With r2SCAN-D4//ωB97X-D3(BJ), we obtain for the gas-phase protolysis SiI(CH3)2(N(CH3)2) + HI → SiI2(CH3)(N(CH3)2) + CH4 a heat of reaction ΔH at 298 K of -77.6 kJ mol⁻¹. Calculations on the gas-phase silylation Rh(MeCp)(chd) + SiH4 → Rh(SiH3)(chd) + MeCpH (MeCpH: 1-methylcyclopentadiene, chd: 1,3-cyclohexadiene) with r2SCAN-D4//ωB97X-D3(BJ) (remark: not checked against measurements) yield a heat of reaction ΔH at 298 K of 195.9 kJ mol⁻¹. Calculations on the gas-phase reaction Mo(CH2CHCH2)4 + HCOOH → Mo(CH2CHCH2)3(HCOO) + CH3CHCH2 with PBE0-D3(BJ)//ωB97X-D3(BJ) (remark: the same calculation in ωB97M-V missed its lab check on transition metals' reaction enthalpies) yield a heat of reaction ΔH at 298 K of -78.7 kJ mol⁻¹. Calculations on the gas-phase protolysis Si(CH3)(N(CH3)2)(OCH3)2 + CH3OH → Si(N(CH3)2)(OCH3)3 + CH4 with PW6B95-D3(BJ)//ωB97X-D3(BJ) yield a heat of reaction ΔH at 298 K of -118.2 kJ mol⁻¹. With PBE0-D3(BJ)//ωB97X-D3(BJ), we obtain for the gas-phase ligand exchange Rh(Me-amd)(CO)2 + SiH3N(CH3)2 → Rh(N(CH3)2)(CO)2 + SiH3N(C(CH3)(NCH3))(CH3) (Me-amd: N,N'-dimethylacetamidinate) (remark: not checked against measurements) a heat of reaction ΔH at 298 K of 106.0 kJ mol⁻¹. With ωB97M-V//ωB97X-D3(BJ), we obtain for the gas-phase reaction MoH2Cp2 + Si(NH2)(OSiH3)3 → MoH(NHSi(OSiH3)3)Cp2 + H2 (second reactant: a molecular model of an amino group on oxide; surface modeled: silicon oxynitride) (remark: not checked against measurements) a heat of reaction ΔH at 298 K of 21.1 kJ mol⁻¹, a molar Gibbs energy change on reaction at 100 °C and a pressure of 1 bar of 56.9 kJ mol⁻¹, a molar Gibbs energy change on reaction at 200 °C and a pressure of 1 bar of 66.5 kJ mol⁻¹, a molar Gibbs energy change on reaction at 300 °C and a pressure of 1 bar of 75.8 kJ mol⁻¹ and a molar Gibbs energy change on reaction at 400 °C and a pressure of 1 bar of 84.9 kJ mol⁻¹. With r2SCAN-D4//ωB97X-D3(BJ), we obtain for the gas-phase ligand exchange PtH(CH3)2Cp + SiH4 → PtH2(CH3)Cp + SiH3CH3 (remark: not checked against measurements) a heat of reaction ΔH at 298 K of -61.2 kJ mol⁻¹. Calculations on the gas-phase protolysis PtF6 + HCl → PtClF5 + HF with PBE0-D3(BJ)//ωB97X-D3(BJ) (remark: the same calculation in ωB97M-V missed its lab check on transition metals' reaction enthalpies; strong spin-orbit coupling is left out) yield a heat of reaction ΔH at 298 K of -81.4 kJ mol⁻¹.